A neutral Br vacancy (1-fold site) in VS2N3Br2 [P-1, no. 2] (supercell size: 32 atoms) was studied in r2SCAN+D3(BJ) (remark: doubtful), where its largest local spin magnetic moment μ_spin equals 0.894 μB. Within HSE06+D3(BJ), a sheet of CuRuBr6 [C2/m] (1 layer) is found to have a largest local spin magnetic moment μ_spin of 1.428 μB. Ti2V2O7 [P-1, no. 2] was studied in PBEsol+U, where its largest local spin magnetic moment μ_spin equals 1.602 μB. A (11-20) slab of TbCsS2 [R-3m, no. 166] (d_slab = 8.1 Å) was studied in GGA-PBEsol, where its largest local spin magnetic moment μ_spin equals 5.860 μB.